GeSi5 (P3m1), (11-20) surface, 5.8 Å film, hydrogen-capped by GGA-PBEsol => surface energy relative to the bulk and H2 molecules 0.191 J/m²
Ge2Si (P3m1), (11-20) slab, H-terminated 5.9 Å slab by GGA-PBEsol => surface energy relative to the bulk and H2 molecules 0.283 J/m²
SiSn (P6_3mc), (11-20) slab, H-terminated 8.5 Å slab by DFT-LDA (remark: doubtful: it includes the strain energy of another functional's geometry) => surface energy relative to the bulk and H2 molecules 0.261 J/m²
lonsdaleite (carbon), (10-10) slab, H-terminated 4.4 Å slab by revPBE (remark: doubtful: it includes the strain energy of another functional's geometry) => surface energy relative to the bulk and H2 molecules -0.586 J/m²
GeSn (P-3m1), (10-10) slab, H-terminated 11.1 Å slab by GGA-PBEsol => surface energy relative to the bulk and H2 molecules 0.217 J/m²
wurtzite tin carbide (P6_3mc), (10-10) slab, H-terminated 15.4 Å slab by PW91 (remark: doubtful: it includes the strain energy of another functional's geometry) => surface energy relative to the bulk and H2 molecules -0.304 J/m²
4H-Ge (P63/mmc), (0001) surface, 20.0 Å film, hydrogen-capped by GGA-PBE => surface energy relative to the bulk and H2 molecules 0.239 J/m²
Sn2GeSi (R3m), (11-20) surface, 8.5 Å film, hydrogen-capped by r²SCAN (remark: doubtful: it includes the strain energy of another functional's geometry) => surface energy relative to the bulk and H2 molecules 0.118 J/m²
Si3Sn (R3m), (11-20) slab, H-terminated 6.1 Å slab by MACE-MPA-0 (machine-learned potential) => surface energy relative to the bulk and H2 molecules 0.080 J/m²
3C-silicon carbide (F-43m), (110) slab, H-terminated 9.3 Å slab by r²SCAN (remark: doubtful: it includes the strain energy of another functional's geometry) => surface energy relative to the bulk and H2 molecules -0.045 J/m²
GeSi3Sn2 (Imm2), (100) slab, H-terminated 4.1 Å slab by GGA-PBE => surface energy relative to the bulk and H2 molecules 0.214 J/m²
GeSi (P3m1), (11-20) slab, H-terminated 6.0 Å slab by PET-MAD-S 1.6 (machine-learned potential) => surface energy relative to the bulk and H2 molecules 0.320 J/m²
Si5Sn (Imm2), (010) slab, H-terminated 11.9 Å slab by LAK (remark: doubtful: it includes the strain energy of another functional's geometry) => surface energy relative to the bulk and H2 molecules 0.051 J/m²
CSi5 (I-4m2), (100) slab, H-terminated 5.4 Å slab by r²SCAN => surface energy relative to the bulk and H2 molecules -0.271 J/m²
Ge3Si (R3m), (11-20) slab, H-terminated 7.9 Å slab by MS2 (remark: doubtful: it includes the strain energy of another functional's geometry) => surface energy relative to the bulk and H2 molecules 0.214 J/m²
Sn2SiGe3 (P3m1), (11-20) surface, 6.4 Å film, hydrogen-capped by WC (remark: doubtful: it includes the strain energy of another functional's geometry) => surface energy relative to the bulk and H2 molecules 0.207 J/m²
Ge2Si3 (C2/m), (001) surface, 10.6 Å film, hydrogen-capped by GGA-PBE (remark: doubtful: it includes the strain energy of another functional's geometry) => surface energy relative to the bulk and H2 molecules 0.453 J/m²
Ge3Sn (R3m), (11-20) slab, H-terminated 6.3 Å slab by PET-OMAD-S (machine-learned potential) => surface energy relative to the bulk and H2 molecules 0.331 J/m²
Si2Sn (Imma), (100) slab, H-terminated 6.1 Å slab by vdW-DF (remark: doubtful: it includes the strain energy of another functional's geometry) => surface energy relative to the bulk and H2 molecules 0.102 J/m²
GeSi2Sn (P3m1), (11-20) slab, H-terminated 6.2 Å slab by r²SCAN => surface energy relative to the bulk and H2 molecules 0.201 J/m²
SnSiGe2 (Pmn21), (100) surface, 10.3 Å film, hydrogen-capped by MACE-MPA-0 (machine-learned potential) => surface energy relative to the bulk and H2 molecules 0.231 J/m²
diamond cubic silicon (Fd-3m), (001) slab, H-terminated 6.8 Å slab by r2SCAN+rVV10 (remark: doubtful: it includes the strain energy of another functional's geometry) => surface energy relative to the bulk and H2 molecules 0.608 J/m²
Ge2Si3Sn (P3m1), (11-20) slab, H-terminated 8.1 Å slab by GGA-PBEsol => surface energy relative to the bulk and H2 molecules 0.197 J/m²
Ge3Si2Sn (Imm2), (010) slab, H-terminated 6.1 Å slab by LAK (remark: doubtful: it includes the strain energy of another functional's geometry) => surface energy relative to the bulk and H2 molecules 0.146 J/m²